Computed values

compound; symmetry; case; theory; result
orthorhombic BaSrPbF6; Imm2; -1% uniaxial strain along [100]; HSE06; "maximum first-shell bond length around strontium 2.552 Å; average transverse strain 0.320 %"
tetragonal Ba2Sc2O5; P4/mmm; -; rigid-ion Morse (force field); bulk modulus K 110 GPa
rhombohedral Zn6Sn; R-3m; -; PET-OMat-S (machine-learned potential); "C11 78.03 GPa; C12 47.64 GPa; C13 43.84 GPa; C33 75.29 GPa; C44 -4.09 GPa"
LuVO3 perovskite; -; at 10 GPa; OFR2; calculated band gap 0.00 eV
Pb7SnSe8; Fm-3m; +0.5% biaxial strain in the (001) plane; GFN1-xTB (tight binding); "elastic strain energy 1.101 meV/atom; mean in-plane stress σ_∥ (positive = tensile) 1.390 GPa"
monoclinic Lu2NbVO8; C2; at 3 GPa; r2SCAN; calculated smallest direct gap 2.924 eV
YScAl4; Pmma; -; SevenNet-l3i5 (machine-learned potential); bulk modulus K 81 GPa
rhombohedral CsCdN3O6; R3; -; MACE-MPA-0 (machine-learned potential); formation enthalpy -0.84 eV per atom
Ti4IrNi3; R-3m; +0.8% biaxial strain in the (0001) plane; PET-OMat-S (machine-learned potential); "elastic strain energy 1.334 meV/atom; mean in-plane stress σ_∥ (positive = tensile) 1.911 GPa"
cubic LiTaOsSn; F-43m; -; PBEsol; "lowest optical-branch frequency at the BZ center (negative for an imaginary mode) 153.2 1/cm; average ε_∞ 21.55; mean long-wavelength refractive index 4.642; birefringence Δn (n_e − n_o) 0.000"
rhombohedral molybdenum(IV) sulfide (MoS2); R-3m; on the lattice of NbS2; LDA; "electronic density of states near the Fermi level (within about 0.2 eV) 0.457 states/eV per atom; average v_F 2.901 10⁵ m/s"
trigonal Fe2Ni; P-3m1; -; PBEsol; V/N 10.9 Å³ per atom